Computed values

formula, space group, theory, result
Sn2BiSb, R-3m, r2SCAN+rVV10, interband imaginary permittivity ε″ at 0.5 eV 17; interband imaginary permittivity ε″ at 0.75 eV 58; interband imaginary permittivity ε″ at 1 eV 106; interband imaginary permittivity ε″ at 1.25 eV 59; interband imaginary permittivity ε″ at 1.5 eV 39; interband imaginary permittivity ε″ at 2 eV 15
Sc2Zn16In, R3m, DFT-r2SCAN, interband imaginary permittivity ε″ at 0.5 eV 70; interband imaginary permittivity ε″ at 0.75 eV 61; interband imaginary permittivity ε″ at 1 eV 42; interband imaginary permittivity ε″ at 1.25 eV 34; interband imaginary permittivity ε″ at 1.5 eV 35; interband imaginary permittivity ε″ at 2 eV 32
Ni9ZnSi2, P4/mmm, DFT-r2SCAN, interband imaginary permittivity ε″ at 3 eV 9.8; interband imaginary permittivity ε″ at 5 eV 7.8
Ca4AuIn, C2/c, DFT-r2SCAN, interband imaginary permittivity ε″ at 3 eV 3.0; interband imaginary permittivity ε″ at 5 eV 4.1